DFT results

MgZnSnO4 in Pmc2_1, #26; MACE-MPA-0 (machine-learned potential) (remark: doubtful: the cell and its end members may not have kept one structure); energy of mixing from Mg2SnO4 and Zn2SnO4 in the Pbam structure: 3.269 meV/atom